Within GLLB-SC, Sr3SeTe2 in P-3m1 is found to have a mean electron effective mass of 0.39 m_e. CdAlSbSe in R3m was studied in r2SCAN meta-GGA, where its mean electron effective mass equals 0.12 m_e. Within TASK, LiNbIrTl in F-43m is found to have a mean electron effective mass of 0.34 m_e. Ba4BiTe2I in I4/mmm was studied in MS-PBEl, where its mean electron effective mass equals 0.37 m_e. Within DFT-LDA, SrMg2Zr3N6 in C2/m (remark: doubtful) is found to have a mean electron effective mass of 0.32 m_e. Ga3Al2N4P in Cm was studied in r2SCAN meta-GGA, where its mean electron effective mass equals 0.21 m_e. BaSrIn4O8 in P-31m was studied in r2SCAN meta-GGA, where its mean electron effective mass equals 0.30 m_e. Na3BiS4 in I-42m was studied in r2SCAN meta-GGA, where its mean electron effective mass equals 0.69 m_e. MgWO4 in I41/a was studied in HSE06 hybrid DFT, where its mean electron effective mass equals 1.19 m_e. Within LDA (VWN), magnesium hexafluorostannate (MgSnF6) in Fm-3m is found to have a mean electron effective mass of 0.59 m_e. NbRuAs in F-43m was studied in MS-B86bl, where its mean electron effective mass equals 0.29 m_e. Within TASK, LaTeF in P-6m2 is found to have a mean electron effective mass of 0.36 m_e. Within DFT (PBEsol), Cd3Zn3S5Se in P3m1 is found to have a mean electron effective mass of 0.13 m_e. Within DFT (PBEsol), Ba2YLuO5 in P1 is found to have a mean electron effective mass of 0.49 m_e. Ca3SbBr3 in Pm-3m was studied in WC, where its mean electron effective mass equals 0.40 m_e. Within BEEF-vdW, Tl2O6BrCl in R3m is found to have a mean electron effective mass of 0.91 m_e. NaCl-type sodium bromide (+1% [110] uniaxial strain) was studied in DFT (PBEsol), where its mean electron effective mass equals 0.31 m_e. Ba2ScFeO6 in Fm-3m was studied in DFT (PBEsol) (remark: not the ground state; doubtful: the gap is so narrow that the bands may be inverted), where its mean electron effective mass equals 0.71 m_e. CsRbS in P42/mmc was studied in mBJ, where its mean electron effective mass equals 0.47 m_e. Within HSE06 hybrid DFT, Mg2SeTe in R-3m is found to have a mean electron effective mass of 0.24 m_e. Al4SiGe3P4 in Cm was studied in AK13 (remark: doubtful), where its mean electron effective mass equals 0.37 m_e. Within AM05, ZnHfN2 in I41/amd is found to have a mean electron effective mass of 0.37 m_e. Within AK13, Ba3MgO4 in P63/mmc is found to have a mean electron effective mass of 0.43 m_e. Ga2TeS in P63mc was studied in v2-sregTM, where its mean electron effective mass equals 0.22 m_e.